Computed values

We ran GGA-PBEsol on a neutral Sn monovacancy (V<sub>Sn</sub>) (site 1 of 5) in Sn<sub>5</sub>Ge<sub>11</sub> in P1 (48-atom supercell) and found that its average outward movement of the atoms coordinating the defect site is -0.603 Å and its greatest distance moved by any host atom is 0.625 Å.
When a neutral Zn monovacancy (V<sub>Zn</sub>) (site 2 of 4) in zinc selenide in R3m (32-atom supercell) is calculated with r²SCAN (remark: doubtful), the net spin magnetic moment per cell is 0.294 μB and the maximum local spin moment is 0.040 μB.